Compound & Functional & Remark & Result \\
\hline
hexagonal molybdenum phosphide (0001)/triclinic calcium pyrovanadate (001) interface, fit 3 & r²SCAN+rVV10 & this method failed a lab check: work of separation & interface separation energy 2.15 J m⁻² \\
tetragonal CuPN$_2$(100)/rhombohedral antimony telluride (0001) interface & r²SCAN+rVV10 & - & interface separation energy 0.524 J m⁻²; shortest nearest-neighbor distance across the interface 2.58 angstrom; interface dipole potential 0.326 eV \\
cubic sodium(110)/cubic TiTc(100) interface, fit 4 & r²SCAN+rVV10 & - & interface separation energy 1.47 J m⁻²; shortest nearest-neighbor distance across the interface 3.08 angstrom; contact potential V$_c$ -1.45 eV \\
rhombohedral yttrium oxyfluoride (0001)/trigonal hafnium disulfide (0001) interface & r²SCAN+rVV10 & - & interface separation energy 0.326 J m⁻²; shortest nearest-neighbor distance across the interface 3.25 angstrom; interface dipole potential 0.388 eV \\
TiN(001) on La2O3(0001) (A-type sesquioxide structure) & r²SCAN+rVV10 & this method failed a lab check: a work of adhesion's change between two substrates & work of interfacial separation per unit area 0.910 J m⁻²; metal–substrate work of adhesion W$_a$ (not exceeding 2σ_metal) 0.905 J m⁻²; contact angle (CA) 119 ° \\
Fm-3m Pb(111) on I41/amd Mg2NF(001) & r²SCAN+rVV10 & this method failed a lab check: work of separation & interface separation energy 0.665 J m⁻² \\
R-3m CaCN2(01-12) on R-3m Bi2Te2Se(0001) & r²SCAN+rVV10 & - & interface separation energy 0.315 J m⁻²; shortest nearest-neighbor distance across the interface 3.31 angstrom; interface dipole potential -0.178 eV \\
Pm-3n Nb3Ge(111) on P6/mmm NdGa2(0001) & r²SCAN+rVV10 & - & interface separation energy 3.88 J m⁻²; shortest nearest-neighbor distance across the interface 2.73 angstrom; contact potential V$_c$ -0.686 eV \\
Pt$_3$Sn(111)/titanium dioxide (100) (rutile type) interface & r²SCAN+rVV10 & this method failed a lab check: a work of adhesion's change between two substrates & work of interfacial separation per unit area 0.420 J m⁻²; metal–substrate work of adhesion W$_a$ (not exceeding 2σ_metal) 0.418 J m⁻²; contact angle (CA) 139 ° \\
F-43m AlAs(110) on P-4m2 HgCdTe2(100) [zincblende (110)] & r²SCAN+rVV10 & - & interface separation energy 0.543 J m⁻²; shortest nearest-neighbor distance across the interface 2.47 angstrom; interface dipole potential 0.201 eV \\
orthorhombic LiC(011)/cubic barium fluoride (110) interface, fit 2 & r²SCAN+rVV10 & - & interface separation energy 0.528 J m⁻²; shortest nearest-neighbor distance across the interface 1.86 angstrom; interface dipole potential 1.26 eV \\
hexagonal lanthanum fluoride selenide (10-14)/tetragonal barium hydride chloride (001) interface, fit 3 & r²SCAN+rVV10 & - & interface separation energy 0.529 J m⁻²; shortest nearest-neighbor distance across the interface 2.67 angstrom; interface dipole potential -0.0955 eV \\
hexagonal magnesium(10-11)/cubic copper(100) interface, fit 4 & r²SCAN+rVV10 & - & interface separation energy 2.46 J m⁻²; shortest nearest-neighbor distance across the interface 2.51 angstrom; contact potential V$_c$ -0.802 eV \\
trigonal cadmium metaarsenate (10-10)/cubic rubidium hexachlorotellurate (100) interface & r²SCAN+rVV10 & - & interface separation energy 0.292 J m⁻²; shortest nearest-neighbor distance across the interface 2.90 angstrom; interface dipole potential 2.08 eV \\
R-3m B13C2(01-12) on Pm-3m MgAu(110) & r²SCAN+rVV10 & - & interface separation energy 2.77 J m⁻²; shortest nearest-neighbor distance across the interface 2.14 angstrom; contact potential V$_c$ 1.24 eV \\
cubic YIr$_2$(100)/cubic Ni$_3$Ge(100) interface & r²SCAN+rVV10 & - & interface separation energy 4.06 J m⁻²; shortest nearest-neighbor distance across the interface 2.41 angstrom; contact potential V$_c$ -0.342 eV \\